Computed values

## a-InGaZnO4 at a low density of 5.53 g/cm³, In atom (bonded to 4 O at 2.05 to 2.11 Å), defect-free, quenched sample 3
HSE06 on r²SCAN geometries results
remark: such values missed their lab check, which had only other elements; a learned potential made the glass
¹¹⁵In quadrupolar coupling constant C_Q: -148 MHz